Y2ScInN4 [I4/mmm]
functional: LDA
calculated energy gap: 0.55 eV